crystal	system	functional	remark	0 K thermochemical limit for the reaction [eV]
gas-phase dissociative electron attachment e⁻ + Te(NMe2)(OH) → Te(NMe2) + OH⁻	-	B2GP-PLYP-D3(BJ)//ωB97X-D3(BJ)	not checked against measurements	0.93
the gas-phase dissociative electron attachment e⁻ + AlH(nBu) → Al(nBu) + H⁻	-	r2SCAN-D4//ωB97X-D3(BJ)	not checked against measurements	1.62
gas-phase ion-pair formation e⁻ + c-C4F7 → C4F6⁺ (SMILES FC1(F)[C]C(F)(F)C1(F)F) (rearranged) + F⁻ + e⁻	parent molecule: heptafluorocyclobutyl radical	B2GP-PLYP-D3(BJ)//ωB97X-D3(BJ)	not checked against measurements	8.63
the gas-phase ion-pair formation e⁻ + GeF4(NHMe2) → GeF4⁻ + HNMe2⁺ + e⁻	-	ωB97M-V//ωB97X-D3(BJ)	not checked against measurements	7.68
gas-phase dissociative electron attachment e⁻ + CHCl=CHCl → CHClCH + Cl⁻	parent molecule: (Z)-1,2-dichloroethylene	ωB97M-V//ωB97X-D3(BJ)	not checked against measurements	0.47
gas-phase dissociative electron attachment e⁻ + HfF4(NHMe2) → HfF3(NHMe2) + F⁻	-	r2SCAN-D4//ωB97X-D3(BJ)	not checked against measurements	3.70
gas-phase AgCl⁺ production via e⁻ + AgCl(CO) → AgCl⁺ + CO + 2e⁻	-	r2SCAN-D4//ωB97X-D3(BJ)	not checked against measurements	11.36
gas-phase dissociative ionization e⁻ + InMe(dmp) → InMe⁺ + dmp + 2 e⁻	dmp: 3-dimethylaminopropyl	PBE0-D3(BJ)//ωB97X-D3(BJ)	not checked against measurements	8.78
gas-phase DEA reaction InF₂(OH) + e⁻ → InF(OH)⁻ + F	-	ωB97M-V//ωB97X-D3(BJ)	not checked against measurements	1.66
gas-phase dissociative ionization e⁻ + GeMe(vinyl) → GeMe + C2H3⁺ + 2 e⁻	-	CCSD(T)//ωB97X-D3(BJ)	not checked against measurements	11.83
the gas-phase dissociative electron attachment e⁻ + BCl(OH)2 → BCl(OH) + OH⁻	-	CCSD(T)//ωB97X-D3(BJ)	not checked against measurements	4.51
gas-phase ion-pair formation e⁻ + AlH(NEtMe) → Al(NEtMe)⁺ + H⁻ + e⁻	-	CCSD(T)//ωB97X-D3(BJ)	not checked against measurements	8.85